DFT results

formula & space group & theory & enthalpy of formation [eV per atom] & experimental value \\
\hline
W$_{2}$Mo$_{3}$S$_{10}$ & Cm & r²SCAN+rVV10 & -0.96 & - \\
KYbF3 & Pm-3m & r²SCAN & -3.53 & - \\
Ba$_{3}$Ge$_{4}$C$_{2}$ & Ibam & r²SCAN+rVV10 & -0.48 & - \\
wurtzite MgSe & P63mc & r²SCAN+rVV10 & -1.45 & MgSe (NaCl type (B1), Fm-3m): formation enthalpy = -272 kJ/mol (298 K) \\
BaLaMn$_{2}$O$_{6}$ & R$\bar{3}$ & r²SCAN & -2.79 & - \\
MnWBr$_{4}$ & P1 & r²SCAN+U+rVV10 & -0.67 & - \\
Rb$_{5}$Co$_{2}$F$_{12}$ & P4/m & r²SCAN+U & -2.60 & - \\
UPdSb$_{2}$ & P4/nmm & r²SCAN & -0.65 & - \\